DFT results

According to DFT-r2SCAN, ZnAu₂F₈ (P2₁/c, monoclinic) (evaluated at temperature T = 300 K) has a κL along a of 1.8 W/m·K, a lattice contribution to the b-axis thermal conductivity of 0.70 W/m·K and a phonon thermal conductivity parallel to c of 1.4 W/m·K.

According to r2SCAN+U, FeZr₃F₁₅ (R-3c, rhombohedral) has a centroid of the Fe-projected phonon DOS of 274 cm-1, a centroid of the Zr-projected phonon DOS of 251 cm-1 and a centroid of the F-projected phonon DOS of 311 cm-1.